CeMg2P2 in P-3m1, No. 164 by r2SCAN -> reflectance (450 nm) 32 %, reflectance (550 nm) 21 %, reflectance (633 nm) 19 %, reflectance (650 nm) 20 %
CsV3F9 in P6/mmm, No. 191 by r²SCAN+U -> reflectance (450 nm) 4 %, reflectance (550 nm) 4 %, reflectance (633 nm) 3 %, reflectance (650 nm) 3 %
Zr4InN2 in Cmcm, No. 63 by r2SCAN -> reflectance (450 nm) 46 %, reflectance (550 nm) 47 %, reflectance (633 nm) 51 %, reflectance (650 nm) 51 %
Mg5Au4Al in P4/mmm, No. 123 by r2SCAN -> reflectance (450 nm) 86 %, reflectance (550 nm) 88 %, reflectance (633 nm) 87 %, reflectance (650 nm) 87 %
In5Ga2Sn in P-1, No. 2 by r2SCAN -> reflectance (450 nm) 87 %, reflectance (550 nm) 86 %, reflectance (633 nm) 84 %, reflectance (650 nm) 84 %
Mg2GaSn2 in Cmc2_1, No. 36 by r2SCAN -> reflectance (450 nm) 80 %, reflectance (550 nm) 80 %, reflectance (633 nm) 80 %, reflectance (650 nm) 80 %
V5Al3 in I4/mmm, No. 139 by r2SCAN -> reflectance (450 nm) 56 %, reflectance (550 nm) 54 %, reflectance (633 nm) 55 %, reflectance (650 nm) 55 %
CaYPd2Ga2 in P-3m1, No. 164 by r2SCAN -> reflectance (450 nm) 46 %, reflectance (550 nm) 60 %, reflectance (633 nm) 65 %, reflectance (650 nm) 66 %
6H-CaAlSi in P6_3/mmc, No. 194 by r2SCAN -> reflectance (450 nm) 41 %, reflectance (550 nm) 42 %, reflectance (633 nm) 38 %, reflectance (650 nm) 37 %
LaRhBi in P-62m, No. 189 by r2SCAN -> reflectance (450 nm) 49 %, reflectance (550 nm) 48 %, reflectance (633 nm) 49 %, reflectance (650 nm) 48 %
TmAuIn in P-62m, No. 189 by r2SCAN -> reflectance (450 nm) 47 %, reflectance (550 nm) 60 %, reflectance (633 nm) 58 %, reflectance (650 nm) 60 %
Ce6Pd6P17 in I-43m, No. 217 by r2SCAN -> reflectance (450 nm) 46 %, reflectance (550 nm) 47 %, reflectance (633 nm) 45 %, reflectance (650 nm) 44 %
Zr5In3 in Cmmm, No. 65 by r2SCAN -> reflectance (450 nm) 50 %, reflectance (550 nm) 53 %, reflectance (633 nm) 51 %, reflectance (650 nm) 52 %
PdTeSe in Pmn21 by r2SCAN -> reflectance (450 nm) 36 %, reflectance (550 nm) 49 %, reflectance (633 nm) 55 %, reflectance (650 nm) 55 %
Li4Ir2GaSi in P-4m2 by r2SCAN -> reflectance (450 nm) 58 %, reflectance (550 nm) 62 %, reflectance (633 nm) 64 %, reflectance (650 nm) 65 %
SnNb4Se8 in C2/m by r²SCAN+rVV10 -> reflectance (450 nm) 45 %, reflectance (550 nm) 41 %, reflectance (633 nm) 38 %, reflectance (650 nm) 37 %
Ca2Ag5Al5 in Pmmm, No. 47 by r2SCAN -> reflectance (450 nm) 58 %, reflectance (550 nm) 56 %, reflectance (633 nm) 54 %, reflectance (650 nm) 53 %
Zr6MnRu5 in Immm by r2SCAN -> reflectance (450 nm) 51 %, reflectance (550 nm) 54 %, reflectance (633 nm) 55 %, reflectance (650 nm) 55 %
La6AgIn5 in Cmmm, No. 65 by r2SCAN -> reflectance (450 nm) 55 %, reflectance (550 nm) 58 %, reflectance (633 nm) 55 %, reflectance (650 nm) 56 %
Zr3CSbN in P-3m1, No. 164 by r2SCAN -> reflectance (450 nm) 48 %, reflectance (550 nm) 60 %, reflectance (633 nm) 64 %, reflectance (650 nm) 64 %
ScFe4In in F-43m, No. 216 by r2SCAN -> reflectance (450 nm) 47 %, reflectance (550 nm) 52 %, reflectance (633 nm) 58 %, reflectance (650 nm) 58 %
Pd8SnGe2 in Immm, No. 71 by r2SCAN -> reflectance (450 nm) 55 %, reflectance (550 nm) 61 %, reflectance (633 nm) 62 %, reflectance (650 nm) 62 %
Hg2GaBr in P2_1/m, No. 11 by r²SCAN+rVV10 -> reflectance (450 nm) 49 %, reflectance (550 nm) 54 %, reflectance (633 nm) 49 %, reflectance (650 nm) 47 %
Mo3Cr3Si2 in R32, No. 155 by r2SCAN -> reflectance (450 nm) 60 %, reflectance (550 nm) 61 %, reflectance (633 nm) 62 %, reflectance (650 nm) 62 %